{"compound": "hexagonal La2O3", "space_group": "P-3m1", "system": "N on O's site next to N on O's site, charge +1, spin 1/2, on the O site with 6 La at a mean 2.73 Å and the O site with 4 La at a mean 2.39 Å, about Cs symmetry, nucleus: La with 6 O at 2.35 to 2.78 Å and 1 N at 2.65 Å, 2.65 Å from the atom with the most spin", "method": "PBEsol on HSE06 geometries", "remark": "this charge is never the stable one; the isotropic part lacks core polarization", "A_iso(¹³⁹La) [MHz]": 51.3, "¹³⁹La dipolar hyperfine term A_dip (A∥ = A_iso + 2A_dip) [MHz]": 13.9}
{"compound": "hafnium zirconate", "space_group": "Pc", "system": "defect pair of lanthanum replacing hafnium and the oxygen vacancy, polar orthorhombic phase, Hf and Zr in alternate (001) planes, charge -2, spin 1/2, on the O site with 2 Hf and 1 Zr at a mean 2.11 Å, about C1 symmetry, nucleus: La with 7 O at 2.33 to 2.89 Å, part of the defect, 3.53 Å from the atom with the most spin", "method": "DD-PBE0 on HSE06 geometries", "remark": "hardly checked against measurements for such a metal; the isotropic part lacks core polarization", "A_iso(¹³⁹La) [MHz]": -27.8, "¹³⁹La dipolar hyperfine term A_dip (A∥ = A_iso + 2A_dip) [MHz]": 7.17}
{"compound": "hafnium(IV) oxide", "space_group": "Pca21", "system": "defect pair of fluorine replacing oxygen and lanthanum replacing hafnium, charge +1, spin 1/2, on the O site with 3 Hf at a mean 2.10 Å, about C1 symmetry, nucleus: La with 7 O at 2.29 to 2.97 Å and 1 F at 2.46 Å, part of the defect, 2.31 Å from the atom with the most spin", "method": "PBEsol on HSE06 geometries", "remark": "a lower, rearranged state exists; the electron may be partly the host's own; the isotropic part lacks core polarization", "A_iso(¹³⁹La) [MHz]": 58.5, "¹³⁹La dipolar hyperfine term A_dip (A∥ = A_iso + 2A_dip) [MHz]": 54.5}